Computed values

r²SCAN+rVV10 gives AgCl8Cu2Zr (No. 2) an electron m* at 4° relative to [011] of 5.5 m0 and an electron m* at 8° relative to [01−1] of 7.6 m0.

r²SCAN+rVV10 predicts that MnSeTe4Zn4 (No. 82) has an effective mass of electrons in the (001) plane of 0.62 m0 and an electron effective mass m_e* along the c direction of 0.68 m0.

r2SCAN gives LaO7YZr2 (No. 74) an electron effective mass along [010] of 0.83 m0, an electron effective mass m_e* along the c direction of 0.92 m0 and an electron effective mass along a of 0.99 m0.

r²SCAN+rVV10 gives Cs2SiTeS2 (C2/m) an effective mass of conduction electrons along a direction inclined 13° to the reciprocal lattice vector a* of 0.86 m0, an electron effective mass m_e* at 13° from c of 4.1 m0 and an electron effective mass along [010] of 4.2 m0.

r2SCAN gives AgF6RbRu (No. 149) an effective mass of electrons in the (001) plane of 26 m0.

r2SCAN predicts that KNaO4Sb2 (No. 5) has an electron effective mass along [010] of 0.54 m0, an electron m* at 19° relative to the a axis of 0.64 m0 and an effective mass of electrons at an angle of 19° to the normal of the ab plane of 1.4 m0.

r2SCAN gives Bi2O2(SO3) (P1) an electron m* at 41° relative to the a axis of 0.45 m0, a conduction-band effective mass 38° off the ac-plane normal of 0.80 m0 and an electron effective mass m_e* at 5° from c of 5.2 m0.

r2SCAN gives Ca2S3Sn (No. 71) an electron effective mass along [010] of 0.082 m0, an electron effective mass along a of 1.3 m0 and an electron effective mass m_e* along the c direction of 1.6 m0.

r2SCAN gives CaYGa3O7 (Cmm2) an electron effective mass along a of 0.41 m0, an electron effective mass along [010] of 0.41 m0 and an electron effective mass m_e* along the c direction of 0.43 m0.

r²SCAN+rVV10 gives Sr4BiTe2Br (I4/mmm) an effective mass of electrons in the (001) plane of 0.35 m0 and an electron effective mass m_e* along the c direction of 0.37 m0.

r²SCAN+rVV10 gives C20H14Cl6Hg3N4 (No. 2) an effective mass of electrons at an angle of 10° to the normal of the ab plane of 0.47 m0 and an electron m* at 4° relative to the a axis of 5.2 m0.

r2SCAN gives RbGd(SeO4)2 (C2/m) an electron effective mass along [010] of 0.61 m0, an electron m* at 9° relative to the a axis of 0.74 m0 and an effective mass of electrons at an angle of 9° to the normal of the ab plane of 0.88 m0.

r²SCAN+U gives CsO5V2 (No. 14) an electron effective mass along [010] of 8.8 m0 and an effective mass of electrons at an angle of 2° to the normal of the ab plane of 15 m0.

r²SCAN+rVV10 gives C9H9F3N2O3S (P21) an electron effective mass along a of 20 m0.

r²SCAN+rVV10 predicts that Li2GaAlTe4 (I-4) has an effective mass of electrons in the (001) plane of 0.61 m0 and an electron effective mass m_e* along the c direction of 0.46 m0.

r2SCAN gives S3Sc2 (No. 12) an effective mass of conduction electrons along a direction inclined 34° to the reciprocal lattice vector a* of 0.39 m0, an electron effective mass along [010] of 0.44 m0 and an electron effective mass m_e* at 34° from c of 0.84 m0.